First-principles data

crystal & space group & case & functional & remark & result \\
\hline
MoWS₃Se & P3m1 & Nb incorporated on the Mo sublattice (NbMo), 1 in 4 & PBE+D3(BJ) & - & substitution energy -0.36 eV \\
MoReS3Se & Pmn21 & sheet, 1 layer & PBE+D3(BJ) & doubtful & work function 4.18 eV \\
NbTaLi₂S₆ & R3 & - & HSEsol & - & calculated widest gap near the Fermi level 1.663 eV; calculated gap between filled and empty levels 1.663 eV \\
SnGeSTe(112̄0) slab & R3m & 6.2 Å film & HSE06 hybrid DFT & - & calculated band gap 0.67 eV \\
Ga₂NAs(112̄0) slab & R3m & 5.4 Å film & GGA-PBEsol & - & ionization potential 4.94 eV \\
ZnCaO₂ & Cmmm & - & MACE-MPA-0 (machine-learned potential) & - & volume 15.7 Å³ per atom \\
CdTe & - & (110) film, about 12 Å thick, with Se for the outermost Te & PBEsol+D3(BJ) & - & calculated band gap 0.99 eV \\
Bi2Te3-type indium(III) telluride & - & 2D sheet, 3 layers & DFT-LDA & - & density of states within about 0.2 eV of the Fermi level 0.356 states/eV per atom \\